DFT results

aluminium nitride, Cl_N defect, charge -1, spin 1/2, about Cs symmetry, nucleus: Al with 3 N at 1.89 to 1.99 Å and 1 Cl at 2.31 Å, with the most spin by r2SCAN on HSE06 geometries (remark: the isotropic part lacks core polarization) -> a_iso(²⁷Al) 108 MHz, axial part b of the aluminum-27 hyperfine interaction (A∥ = A_iso + 2b) 10.6 MHz
alpha-aluminium oxide in R-3c, V_Al–Si_Al, charge -1, spin 1/2, about C1 symmetry, nucleus: Al with 6 O at 1.91 to 1.93 Å, part of the defect, 3.75 Å from the atom with the most spin by r2SCAN on HSE06 geometries (remark: the isotropic part lacks core polarization) -> a_iso(²⁷Al) -0.58 MHz, axial part b of the aluminum-27 hyperfine interaction (A∥ = A_iso + 2b) 0.32 MHz